A surface Pd atom (bonded to 9 Pd, and to C of the adsorbate; 0.1 Å above the adsorbate-free surface's top heavy atom) beside the adsorbed product of the step ZnEt2 → ZnEt* + Et* on bare Pd(111) surface (coverage 0.95 per nm²) was studied in RPBE ΔSCF on r2SCAN+rVV10 geometries (remark: its lab check passed, but had no case like this; the product may have lower forms), where its core-level Pd 3d5/2 binding energy (from the Fermi level, calibrated to one measured line) equals 335.88 eV and its core-level Pd 3d5/2 binding-energy shift (relative to the substrate's own line) equals 0.79 eV.